First-principles data

Calculations on heavily zinc-doped GaP (F-43m, 1.5×10²¹ dopant atoms/cm³ on 6.25% of the gallium sites) (periodic charge-neutral doping, pristine r2SCAN lattice constants, SOC not included) with LAK on r²SCAN geometries (remark: the same calculation in HSE06 missed its lab check) yield an optical (conductivity) effective mass of holes of 0.518 m0 and an unscreened Drude plasma energy of 2.03 eV. Calculations on a recoiling N atom in BN (hexagonal BN structure, bonded to 3 B, 192-atom cell at 0 K, at r2SCAN+rVV10's lattice, kicked about 3° off [-1010], 3° from pointing at a bonded neighbour, on a line that passes 0.1 Å from the B atom 1.4 Å ahead, one trajectory after a recoil of 88.7 eV) with RPBE on r²SCAN geometries (remark: not checked against measurements) yield a maximum potential energy along the trajectory relative to the perfect crystal of 57.86 eV. Calculations on an O atom (bonded to 1 In and 2 Zn; to 2 In and 2 Zn without the defect; 2.81 Å from the defect) at an O vacancy holding two H (charge +2; as one H on metal and a hydroxyl; the missing O was bonded to 2 In and 2 Zn; nearest metals In at 1.9 Å, Zn at 2.1 Å, Zn at 2.2 Å, Ga at 3.1 Å and In at 3.2 Å) in amorphous In-Ga-Zn oxide (In:Ga:Zn = 1:1:4) with HSE06 on r²SCAN geometries (remark: such values missed their lab check; a learned potential made the glass) yield a C_Q(¹⁷O) of 3.96 MHz. With optB86b-vdW on r²SCAN geometries, we obtain for vacancy-assisted tungsten migration in IrSi [Pnma] (Ir sublattice, paired with V_Ir, lattice parameters b < a < c) (remark: not checked against measurements; a lower path may be missing; activation energies built on it missed their lab check) a migration barrier E_m (∥ [010]) of 3.12 eV, an upper bound on the migration barrier within the (100) plane of 3.12 eV, an E_m (3D), upper bound of 3.24 eV and a peak energy of the highest impurity–vacancy exchange step, measured from the most strongly bound impurity–vacancy pair of 3.12 eV.